[r²SCAN+rVV10] vacuum-separated HfO₂ (101) slab containing 8 cation planes and constructed from the non-centrosymmetric orthorhombic structure (space group Pca2_1), polar c axis, coverage of 3 HF per 36 Å² on each face (remark: not checked against measurements; includes the effect of the field from its faces' net charge; it may have no barrier to the lower form; only metastable): surface excess energy per unit area relative to the parent crystal and gaseous HF at 0 K, averaged over both sides = -0.549 J m⁻², total energy referenced to the bulk monoclinic (P21/c) crystal and isolated HF molecules at T = 0 K = -111.2 meV per cation, energy relative to the most stable structure found for this film = 116 meV per cation